Calculated properties

| Formula | Space group | Method | Calculated E<sub>gap</sub> [eV] |
|---|---|---|---|
| GaAl5As6 | Pmm2 | HSE06@PBE | 2.0 |